isolated Cl atom on unsupported monolayer WS2 (1H phase) with one upper-surface S vacancy, resting site of an atom coming from above
functional: r2SCAN+rVV10
highest harmonic wavenumber of the guest with the sheet frozen: 275 cm^-1
wavenumber of the guest's 2nd highest vibration in the harmonic approximation (sheet immobilised): 261 cm^-1
3rd highest harmonic normal-mode frequency of the guest with all host atoms frozen: 194 cm^-1

one Br atom on free-standing graphene with a divacancy, where it lands
functional: r2SCAN+rVV10
highest harmonic wavenumber of the guest with the sheet frozen: 148 cm^-1

Si/1H-WS2 (one Si atom, pristine free-standing monolayer), in its as-landed position
functional: r2SCAN+rVV10
highest harmonic wavenumber of the guest with the sheet frozen: 281 cm^-1

one N atom on free-standing graphene with a V6 pore whose 6 edge carbons are each capped by one H, at the top of the permeation barrier
functional: r2SCAN+rVV10
remark: bonds of the sheet break open
highest harmonic wavenumber of the guest with the sheet frozen: 1169 cm^-1
wavenumber of the guest's 2nd highest vibration in the harmonic approximation (sheet immobilised): 712 cm^-1
3rd highest harmonic normal-mode frequency of the guest with all host atoms frozen: 269 cm^-1

one O atom on free-standing monolayer h-BN with a four-atom hole (one N and its three neighbours) whose 6 rim atoms are replaced by O, at the top of the permeation barrier
functional: r2SCAN+rVV10
remark: the top is that of leaving the landing site, not of the opening itself; changing places with one of the sheet's atoms may be far easier
highest harmonic wavenumber of the guest with the sheet frozen: 110 cm^-1

one Se atom on free-standing graphene with an O-substituted divacancy (4 rim atoms replaced), at the top of the permeation barrier
functional: r2SCAN+rVV10
remark: bonds of the sheet break open; within the noise
3rd highest harmonic normal-mode frequency of the guest with all host atoms frozen: 79 cm^-1

N2 (one molecule) on pristine free-standing single-layer InSe, at the top of the permeation barrier
functional: r2SCAN+rVV10
remark: bonds of the sheet break open; within the noise
5th highest normal-mode frequency of the guest in the harmonic, frozen-sheet approximation: 79 cm^-1
magnitude of the imaginary frequency along the path for a fixed sheet: 87 cm^-1

P/1H-MoS2 (one P atom, pristine free-standing monolayer), in its as-landed position
functional: r2SCAN+rVV10
remark: within the noise
3rd highest harmonic normal-mode frequency of the guest with all host atoms frozen: 81 cm^-1